With rev-vdW-DF2, we obtain for the reaction SiHN(C(CH3)(NCH3))(CH3)* → SiN(C(CH3)(NCH3))(CH3)* + H* on Ru/Si-terminated CsCl-type RuSi(110) (remark: not checked against measurements) a reaction energy with each species adsorbed separately of 0.33 eV.
Calculations on Co(CO)(NO)(a) → Co(CO)(a) + NO(a) on the cobalt (0001) surface with optB88-vdW//rev-vdW-DF2 (remark: this method puts whole depositions too far uphill; a ligand is bound by another atom than usual) yield a reaction energy with each species adsorbed separately of 0.22 eV.
Calculations on the reaction Si-C + H2 → Si-H + H-C of one molecule with one Si-C bond in a-SiCN:H (39 at.% H, Si36N22C28H54) (arithmetic mean across 3 typical bonds) with r2SCAN+rVV10 (remark: this method missed its lab check on reaction energies; the glass is a bond-switching model) yield an energy of reaction from the separated gas molecule and glass, negative when energetically favored of 1.52 eV.
With RPBE//rev-vdW-DF2, we obtain for HF* dissociation to F* and H* on the Mo(110) surface (remark: not checked against measurements) a reaction energy with each species adsorbed separately of -1.46 eV.